Relaxed structures from a DFT study of these cases:
- H in place of one Al atom in the top plane of the Al-terminated RuAl(100) surface; H sits at the side of the vacancy
- H in place of one Al atom 2.8 Å below the Al-terminated RuAl(100) surface; H sits at the side of the vacancy
- H in place of one Al atom 5.8 Å below the Al-terminated RuAl(100) surface; H sits at the side of the vacancy

They can include metastable forms, forms that only their symmetry keeps from distorting, and reference structures, such as a clean host or a free molecule. Many lattices were held, and may come from another functional. Learned potentials proposed many of the starting structures, and made any amorphous part.

A slab (39 Al, 1 H and 32 Ru atoms), relaxed in rev-vdW-DF2 with the first 24 atoms held:
72
Lattice="8.4615 0 0 0 8.4615 0 0 0 25.5" pbc="T T F"
Al 0 0 5.5
Al 4.231 0 5.5
Al 2.115 2.115 5.5
Al 6.346 2.115 5.5
Al 0 4.231 5.5
Al 4.231 4.231 5.5
Al 2.115 6.346 5.5
Al 6.346 6.346 5.5
Ru 2.115 0 6.996
Ru 6.346 0 6.996
Ru 0 2.115 6.996
Ru 4.231 2.115 6.996
Ru 2.115 4.231 6.996
Ru 6.346 4.231 6.996
Ru 0 6.346 6.996
Ru 4.231 6.346 6.996
Al 0 0 8.492
Al 4.231 0 8.492
Al 2.115 2.115 8.492
Al 6.346 2.115 8.492
Al 0 4.231 8.492
Al 4.231 4.231 8.492
Al 2.115 6.346 8.492
Al 6.346 6.346 8.492
Ru 2.116 0 9.99
Ru 6.345 0 9.99
Ru 0 2.116 9.986
Ru 4.231 2.115 9.99
Ru 2.115 4.231 9.986
Ru 6.347 4.231 9.986
Ru 0 6.346 9.986
Ru 4.231 6.347 9.989
Al 0 0.002 11.472
Al 4.231 0 11.479
Al 2.115 2.116 11.476
Al 6.346 2.114 11.474
Al 0.001 4.23 11.475
Al 4.229 4.231 11.472
Al 2.117 6.346 11.474
Al 6.346 6.347 11.475
Ru 2.108 0.001 12.968
Ru 6.355 0 12.967
Ru -0.001 2.113 12.967
Ru 4.23 2.123 12.968
Ru 2.118 4.232 12.967
Ru 6.342 4.23 12.962
Ru 4.231 6.338 12.967
Ru 0.002 6.35 12.962
Al 8.458 4.234 14.44
Al 6.356 6.337 14.445
Al 4.232 8.46 14.416
Al 0 0 14.469
Al 2.117 2.114 14.451
Al 6.345 2.12 14.451
Al 4.231 4.231 14.469
Al 2.111 6.348 14.451
Ru 0.002 2.121 15.991
Ru 4.237 2.059 16.028
Ru 2.11 4.229 15.991
Ru 6.347 4.226 15.997
Ru 0.005 6.346 15.997
Ru 4.236 6.386 15.978
Ru 2.172 8.456 16.028
Ru 6.307 8.457 15.978
H 3.911 0.319 16.471
Al 8.45 0.002 17.239
Al 4.229 4.242 17.239
Al 2.113 2.118 17.284
Al 6.344 2.094 17.281
Al 8.459 4.234 17.264
Al 2.138 6.348 17.281
Al 6.326 6.367 17.273

A slab (39 Al, 1 H and 32 Ru atoms), relaxed in rev-vdW-DF2 with the first 24 atoms held:
72
Lattice="8.4615 0 0 0 8.4615 0 0 0 25.5" pbc="T T F"
Al 0 0 5.5
Al 4.231 0 5.5
Al 2.115 2.115 5.5
Al 6.346 2.115 5.5
Al 0 4.231 5.5
Al 4.231 4.231 5.5
Al 2.115 6.346 5.5
Al 6.346 6.346 5.5
Ru 2.115 0 6.996
Ru 6.346 0 6.996
Ru 0 2.115 6.996
Ru 4.231 2.115 6.996
Ru 2.115 4.231 6.996
Ru 6.346 4.231 6.996
Ru 0 6.346 6.996
Ru 4.231 6.346 6.996
Al 0 0 8.492
Al 4.231 0 8.492
Al 2.115 2.115 8.492
Al 6.346 2.115 8.492
Al 0 4.231 8.492
Al 4.231 4.231 8.492
Al 2.115 6.346 8.492
Al 6.346 6.346 8.492
Ru 2.107 0 9.986
Ru 6.353 -0.001 9.985
Ru 0 2.112 9.991
Ru 4.231 2.124 9.986
Ru 2.119 4.231 9.991
Ru 6.343 4.23 9.989
Ru 0.001 6.349 9.989
Ru 4.232 6.339 9.985
Al 4.234 8.458 11.419
Al 8.45 0.001 11.498
Al 2.118 2.112 11.479
Al 6.345 2.108 11.479
Al 0 4.231 11.474
Al 4.23 4.242 11.499
Al 2.123 6.348 11.479
Al 6.347 6.346 11.476
Ru 0 2.116 12.961
Ru 4.238 2.066 12.99
Ru 2.115 4.231 12.961
Ru 6.343 4.226 12.959
Ru 0.005 6.35 12.959
Ru 4.241 6.398 12.992
Ru 2.166 8.455 12.99
Ru 6.295 8.452 12.992
H 3.883 0.348 13.45
Al 2.115 2.116 14.45
Al 6.343 2.114 14.445
Al 0 4.231 14.438
Al 4.233 4.224 14.424
Al 2.118 6.35 14.446
Al 6.352 6.341 14.445
Al 0.008 8.46 14.424
Ru 2.099 0.001 15.983
Ru 6.365 0 15.955
Ru -0.001 2.125 15.993
Ru 4.231 2.133 15.983
Ru 2.106 4.232 15.993
Ru 6.357 4.23 15.993
Ru 0.001 6.336 15.992
Ru 4.232 6.329 15.956
Al 4.237 8.457 17.133
Al 2.123 2.108 17.245
Al 6.337 2.104 17.241
Al 4.233 4.234 17.231
Al 2.128 6.356 17.241
Al 6.336 6.358 17.237
Al 8.459 8.46 17.231
Al 0 4.232 17.265

A slab (39 Al, 1 H and 32 Ru atoms), relaxed in rev-vdW-DF2 with the first 24 atoms held:
72
Lattice="8.4615 0 0 0 8.4615 0 0 0 25.5" pbc="T T F"
Al 0 0 5.5
Al 4.231 0 5.5
Al 2.115 2.115 5.5
Al 6.346 2.115 5.5
Al 0 4.231 5.5
Al 4.231 4.231 5.5
Al 2.115 6.346 5.5
Al 6.346 6.346 5.5
Ru 2.115 0 6.996
Ru 6.346 0 6.996
Ru 0 2.115 6.996
Ru 4.231 2.115 6.996
Ru 2.115 4.231 6.996
Ru 6.346 4.231 6.996
Ru 0 6.346 6.996
Ru 4.231 6.346 6.996
Al 0 0 8.492
Al 4.231 0 8.492
Al 2.115 2.115 8.492
Al 6.346 2.115 8.492
Al 0 4.231 8.492
Al 4.231 4.231 8.492
Al 2.115 6.346 8.492
Al 6.346 6.346 8.492
Ru 2.107 0.001 9.986
Ru 6.353 -0.001 9.985
Ru 0 2.113 9.991
Ru 4.231 2.124 9.986
Ru 2.118 4.231 9.99
Ru 6.344 4.23 9.989
Ru 0.001 6.349 9.989
Ru 4.232 6.339 9.985
Al 4.234 8.46 11.423
Al 8.45 0.003 11.498
Al 2.119 2.113 11.481
Al 6.345 2.109 11.479
Al 0 4.232 11.474
Al 4.229 4.243 11.498
Al 2.123 6.348 11.478
Al 6.348 6.346 11.475
Ru 4.238 2.068 12.991
Ru 8.46 2.119 12.962
Ru 2.114 4.234 12.962
Ru 6.342 4.227 12.959
Ru 0.006 6.352 12.959
Ru 4.241 6.4 12.991
Ru 2.164 8.455 12.99
Ru 6.295 8.453 12.991
H 3.849 0.377 13.486
Al 0.008 0 14.423
Al 2.115 2.118 14.449
Al 6.341 2.115 14.447
Al 0 4.233 14.439
Al 4.233 4.223 14.423
Al 6.352 6.341 14.444
Al 2.117 6.352 14.447
Ru 2.097 0.004 15.984
Ru 6.363 0.002 15.954
Ru 4.231 2.136 15.988
Ru 8.46 2.127 15.993
Ru 2.106 4.235 15.993
Ru 6.357 4.233 15.991
Ru 0.001 6.338 15.991
Ru 4.232 6.331 15.954
Al 4.235 8.458 17.134
Al 8.457 0 17.231
Al 2.122 2.112 17.247
Al 6.338 2.106 17.243
Al 4.233 4.239 17.232
Al 2.127 6.358 17.241
Al 6.335 6.36 17.237
Al 8.461 4.234 17.265

A slab (39 Al, 1 H and 32 Ru atoms), relaxed in rev-vdW-DF2 with the first 24 atoms held:
72
Lattice="8.4615 0 0 0 8.4615 0 0 0 25.5" pbc="T T F"
Al 0 0 5.5
Al 4.231 0 5.5
Al 2.115 2.115 5.5
Al 6.346 2.115 5.5
Al 0 4.231 5.5
Al 4.231 4.231 5.5
Al 2.115 6.346 5.5
Al 6.346 6.346 5.5
Ru 2.115 0 6.996
Ru 6.346 0 6.996
Ru 0 2.115 6.996
Ru 4.231 2.115 6.996
Ru 2.115 4.231 6.996
Ru 6.346 4.231 6.996
Ru 0 6.346 6.996
Ru 4.231 6.346 6.996
Al 0 0 8.492
Al 4.231 0 8.492
Al 2.115 2.115 8.492
Al 6.346 2.115 8.492
Al 0 4.231 8.492
Al 4.231 4.231 8.492
Al 2.115 6.346 8.492
Al 6.346 6.346 8.492
Ru 2.062 0.002 9.992
Ru 4.234 2.11 9.962
Ru 8.453 2.076 10.027
Ru 2.11 4.235 9.964
Ru 6.356 4.23 9.963
Ru 4.231 6.353 9.962
Ru 8.45 6.382 10.034
Ru 6.386 8.46 10.036
Al 4.207 0 11.454
H 1.076 0.301 11.46
Al 6.319 2.141 11.454
Al 2.158 2.154 11.454
Al 0 4.224 11.454
Al 4.235 4.234 11.456
Al 2.143 6.332 11.455
Al 6.314 6.319 11.454
Ru 2.065 0.003 12.92
Ru 8.456 2.072 12.877
Ru 2.113 4.233 12.95
Ru 8.45 6.38 12.872
Ru 6.387 8.459 12.866
Ru 4.234 2.113 12.955
Ru 6.354 4.229 12.953
Ru 4.23 6.351 12.955
Al 4.253 0.001 14.395
Al 2.103 2.115 14.413
Al 6.358 2.104 14.412
Al 0.002 4.228 14.39
Al 4.234 4.231 14.419
Al 2.099 6.348 14.411
Al 6.355 6.355 14.412
Al 8.45 8.457 14.414
Ru 2.118 -0.001 15.95
Ru 0.002 2.113 15.968
Ru 4.234 2.113 15.975
Ru 2.113 4.231 15.975
Ru 6.352 4.23 15.973
Ru 0.001 6.345 15.969
Ru 4.233 6.348 15.974
Ru 6.349 8.46 15.975
Al 4.228 0 17.224
Al 2.118 2.11 17.225
Al 6.35 2.115 17.23
Al 0.001 4.229 17.225
Al 4.232 4.231 17.229
Al 6.349 6.344 17.23
Al 2.117 6.351 17.225
Al 0.007 8.46 17.225

A slab (39 Al, 1 H and 32 Ru atoms), relaxed in rev-vdW-DF2 with the first 24 atoms held:
72
Lattice="8.4615 0 0 0 8.4615 0 0 0 25.5" pbc="T T F"
Al 0 0 5.5
Al 4.231 0 5.5
Al 2.115 2.115 5.5
Al 6.346 2.115 5.5
Al 0 4.231 5.5
Al 4.231 4.231 5.5
Al 2.115 6.346 5.5
Al 6.346 6.346 5.5
Ru 2.115 0 6.996
Ru 6.346 0 6.996
Ru 0 2.115 6.996
Ru 4.231 2.115 6.996
Ru 2.115 4.231 6.996
Ru 6.346 4.231 6.996
Ru 0 6.346 6.996
Ru 4.231 6.346 6.996
Al 0 0 8.492
Al 4.231 0 8.492
Al 2.115 2.115 8.492
Al 6.346 2.115 8.492
Al 0 4.231 8.492
Al 4.231 4.231 8.492
Al 2.115 6.346 8.492
Al 6.346 6.346 8.492
Ru 6.397 0.003 10.007
Ru 4.225 2.11 9.963
Ru 8.459 2.065 10.008
Ru 2.107 4.229 9.963
Ru 6.352 4.237 9.963
Ru 0.006 6.386 10.037
Ru 4.233 6.355 9.963
Ru 2.076 8.456 10.037
Al 6.296 2.165 11.449
Al 4.251 0 11.452
Al 2.13 2.138 11.456
Al 0 4.211 11.452
Al 4.227 4.234 11.456
Al 2.149 6.313 11.453
Al 6.324 6.331 11.456
H 7.726 0.736 11.882
Ru 0.001 2.065 12.891
Ru 0.016 6.38 12.867
Ru 2.081 8.446 12.867
Ru 6.397 8.46 12.891
Ru 4.227 2.113 12.952
Ru 2.108 4.223 12.953
Ru 6.349 4.235 12.952
Ru 4.239 6.354 12.953
Al 4.221 0.001 14.394
Al 2.107 2.096 14.409
Al 6.352 2.11 14.414
Al 0 4.241 14.395
Al 4.229 4.233 14.421
Al 2.112 6.35 14.414
Al 6.366 6.355 14.409
Al 0.011 8.45 14.419
Ru 6.348 0 15.963
Ru 0.001 2.114 15.963
Ru 4.23 2.112 15.973
Ru 2.113 4.228 15.976
Ru 6.351 4.232 15.973
Ru 0.003 6.345 15.975
Ru 4.234 6.349 15.975
Ru 2.117 8.459 15.974
Al 8.46 0.002 17.227
Al 2.113 2.113 17.229
Al 6.349 2.113 17.225
Al 0.001 4.227 17.226
Al 4.233 4.23 17.229
Al 2.119 6.343 17.229
Al 6.349 6.349 17.229
Al 4.235 8.461 17.225
